First-principles data

With PET-OMat-S+D3(BJ) (machine-learned potential), we obtain for the neutral V_Si defect (site 2 of 7) in C₈Si₇Ti (space group No. 8) (relative to the pure elements, supercell of 32 atoms) (remark: doubtful: the cell, or its vacuum, may be too small for this result) a defect formation enthalpy ΔH_f of 5.68 eV.

Calculations on the (112̄0) CoNiPtSi₃ surface (space group No. 160) (film thickness 3.7 Å) with PET-OMat-S (machine-learned potential) (remark: doubtful: the cells may differ in a second way, such as a distortion that only some of them made, so their differences needn't come from the stated change) yield an E_surf of 1.38 J m⁻².

With LDA, we obtain for a sheet of SnGeTe2 (space group Pmc21) (1 layer) (remark: doubtful) an E_vac − E_CBM of 3.49 eV.

Calculations on Bi2Sb2STe5 (space group Cm) with SCAN (remark: doubtful: it includes the strain energy of another functional's geometry) yield an E_f of -0.14 eV atom⁻¹.